DFT results

| formula | space group | case | functional | remark | result |
|---|---|---|---|---|---|
| amorphous In-Zn oxide (In:Zn = 1:5) | - | Zn atom (neighbours O at 1.93, 1.94, 1.96 and 2.08 Å; nearest metal Zn at 2.67 Å; 3.89 Å from the defect) at interstitial H (charge +1; as a hydroxyl; nearest metals Zn at 2.4 Å, Zn at 2.5 Å, Zn at 2.5 Å, Zn at 2.6 Å and Zn at 2.6 Å) | r2SCAN | such values missed their lab check; a learned potential made the glass; includes a lasting rearrangement of the glass | ⁶⁷Zn NMR quadrupolar coupling parameter C_Q 15.3 MHz; ηQ 0.31 |
| rutile GeO2 | P42/mnm | Rh on Ge's site, in its lowest form at each charge | r2SCAN | the supercell may bias an open shell's anisotropy; not checked against measurements | rate of change of formation energy with (001) in-plane biaxial tensile strain at charge 0 -22 meV/%; ∂E_form/∂ε for [100] uniaxial loading with free lateral relaxation, tensile strain positive, charge 0 -6 meV/% |
| cubic tungsten (W) | Im-3m, #229 | V on W's site at the 1/2⟨111⟩ edge dislocation, dislocation with b = 1/2⟨111⟩ lying along ⟨112⟩ in the (110) slip plane, defect–image distance 7.7 Å along the line | RPBE on PBEsol geometries | the same calculation in r2SCAN missed its lab check | segregation energy to the dislocation, sign chosen so that positive means attraction 0.37 eV |
| c-silicon | - | complex of a substitutional Sb impurity and a substitutional Pt impurity (Sb_Si–Pt_Si), charge 0, spin 1/2, about Cs symmetry, nucleus: Si with 4 Si at 2.35 to 2.37 Å, 3.85 Å from the atom with the most spin, mean of 2 alike | DD-PBE0 on HSE06 geometries | the isotropic part lacks core polarization | ²⁹Si Fermi contact term -35.9 MHz; ²⁹Si anisotropic HFCC A_aniso (A∥ = A_iso + 2A_aniso) -4.68 MHz |